Calculated properties

Q: What does a dielectric-dependent hybrid+SOC give for the β-(Al0.125Ga0.875)2O3/β-Ga2O3 interface, pseudomorphic on β-(Al0.125Ga0.875)2O3(−201) (remark: this method failed a lab check: barrier for holes)?
A: The valence band offset Ev(β-(Al0.125Ga0.875)2O3) − Ev(β-Ga2O3) is 0.00447 eV.

Task: estimate the r2SCAN+rVV10 with HSE06 band edges result for Fm-3m CaSe(100) on Fm-3m PbSe(100).
Answer: valence band offset Ev(CaSe) − Ev(PbSe) -1.11 eV and conduction band offset Ec(CaSe) − Ec(PbSe) 1.42 eV